Calculated properties

Q: What does PET-OMAD-S (machine-learned potential) give for CdSnO2 (P21/m)?
A: The volume per atom is 16.1 Å3/atom.